Computed values

At the N12 level, TiNbMoZn in P4mm (-1% uniaxial strain along [001]) shows a density of states within about 0.2 eV of the Fermi level of 0.852 states/eV per atom, a mean Fermi velocity of 2.868 10⁵ m/s, an energy relative to the unstrained cell of 0.877 meV/atom and a uniaxial stress, positive in tension of -1.574 GPa.

At the r2SCAN+SOC level, Zr2Cu4Si3Ge in Amm2 shows an energy of formation of -0.46 eV per atom.

At the PBEsol level, Zr<sub>2</sub>Ta<sub>2</sub>SiGe in Cmcm (remark: doubtful: it relaxed to a cell whose proportions differ from the given one's by over 8%) shows a volume of 18.0 Å³ per atom.

At the AM05 level, Ti<sub>2</sub>GaS in R3m shows a density of states within about 0.2 eV of the Fermi level of 0.771 states/eV per atom and a mean Fermi velocity of 2.552 10⁵ m/s.

At the GAM level, MgAl2O4 in Imma shows an energy of formation of -2.37 eV per atom. When MgAl2O4 (spinel, Fd-3m) is measured, the formation enthalpy is -549.5 kcal/mol, or -3.404 eV/atom (298.15 K, activity-corrected Al-Mg melt equilibrium).

According to PBEsol, Pt<sub>2</sub>Cu<sub>3</sub> in R-3m (-2.4% biaxial strain in the (0001) plane) has a lowest optical phonon at the zone centre (negative if imaginary) of 44.07 cm⁻¹.

According to PBEsol, ZrRu<sub>2</sub>Ge in P4/mmm has a volume of 15.0 Å³ per atom.

According to optPBE-vdW, Na2YScSe2S2 in P2/m has a bulk modulus of 46 GPa.